Al(acac) adsorbed on the (100) surface of Rh, acac: acetylacetonate
functional: r2SCAN+rVV10//rev-vdW-DF2
remark: the same calculation in rev-vdW-DF2 missed its lab check
formation energy (against Al(s), CH4(g), H2O(g) and H2(g)): 1.57 eV

CN_ad on the CoAl(110) facet terminated by both Al and Co in the presence of 14.3 preadsorbed aluminum atoms per nm², supercell area of 0.91 nm²
functional: RPBE//rev-vdW-DF2
remark: the same calculation in rev-vdW-DF2 missed its lab check on clean surfaces
formation energy (against CH4(g), NH3(g) and H2(g)): 2.26 eV
change in adsorption energy from the clean surface (positive if weaker): 0.04 eV